Calculated properties

[PBEsol on rescaled r2SCAN geometries] Pd in Fm-3m, P trapped at a vacancy, P next to 8 Pd, including the vacancy's formation, P taken from P2 gas (remark: not checked against measurements; run without spin, though r2SCAN would give the crystal moments): energy of solution ΔE_sol (ZPE not included) = -2.30 eV, impurity solution energy after r2SCAN zero-point correction = -2.29 eV
[PBEsol on r2SCAN geometries] Pd2Si in P-62m, Hf on Pd's site, the lowest of the inequivalent sites, rich limits set by the pure elements or spontaneous vacancies, ignoring other compounds (remark: not checked against measurements; the whole cell distorts, so it may depend on the cell's size): dissolution energy of Hf from bulk Hf (Pd-rich) = -0.12 eV, dissolution energy of Hf from bulk Hf (Si-rich) = -1.27 eV